r2SCAN+rVV10 gives Tl2SnCl4F2 (space group C2/m) a magnetic moment of 0.00 Bohr magnetons per atom.
r2SCAN predicts that NbW (space group P4/nmm) has a magnetic moment of 0.00 Bohr magnetons per atom.
PBEsol gives Li2MgIrSi (space group R3m) a magnetic moment of 0.00 Bohr magnetons per atom.
HSE06 predicts that NaSnCl3 (space group R3c) has a magnetic moment of 0.00 Bohr magnetons per atom.
r2SCAN+rVV10 predicts that Li2MgSnTe4 (space group Pc) has a magnetic moment of 0.00 Bohr magnetons per atom.
r2SCAN+rVV10 gives PdBr2 (space group C2/m) a magnetic moment of 0.00 Bohr magnetons per atom.
r2SCAN gives IrAs2 (space group Pa-3) a magnetic moment of 0.00 Bohr magnetons per atom.
HSE06 gives InF3 (space group R-3c) a magnetic moment of 0.00 Bohr magnetons per atom.